Computed values

formula & system & theory & remark & initial-state O 1s binding energy relative to the average for oxygen in the defect-free film [eV] & ΔE_B(O 1s, initial state) with respect to the same site in the defect-free cell [eV] \\
\hline
InGaZnO4 (amorphous, quench rate = 3 K/ps) & O atom (bonded to 1 In, 1 Ga and 1 Zn; 3.66 Å from the defect) at an O vacancy holding one H (charge -1; as H on metal; the missing O was bonded to 2 Ga and 1 Zn; nearest metals Zn at 1.4 Å, Ga at 1.4 Å, Ga at 2.0 Å, Zn at 3.4 Å and Zn at 3.7 Å) & r2SCAN & not checked against measurements; a learned potential made the glass; it may ionize in a larger cell; metals trap two of the electrons, and in HSE06 such forms are almost never as stable as charge +1; without the cell's charged background, about 0.2 eV higher per unit of positive charge; with the core hole its sign may differ & -0.43 & -0.15 \\